| Formula | Symmetry | Functional | Remark | net spin moment [μ_B/atom] |
|---|---|---|---|---|
| cesium yttrium zinc sulfide CsYZnS3 | Cmcm, No. 63 | r2SCAN meta-GGA | - | 0.00 |
| Ti2MoCu | P4/mmm | DFT (PBE) | - | 0.00 |
| O3-NaTiO2 | R-3m, No. 166 | r2SCAN+rVV10 | the magnetic order is undecided | 0.00 |
| barium iron oxide Ba2Fe2O5 | C2/m, No. 12 | r2SCAN+U | - | 0.00 |
| lithium tantalum sulfide Li3TaS4 | Pmn21, No. 31 | r2SCAN+rVV10 | - | 0.00 |
| lithium chromium oxide Li3Cr2O5 | C2/m, No. 12 | r2SCAN+U | - | 0.00 |
| rubidium lutetium silver telluride RbLuAgTe4 | P4/nmm, No. 129 | r2SCAN+rVV10 | - | 0.00 |
| NaCoF3 | Cmcm | r2SCAN meta-GGA | - | 0.00 |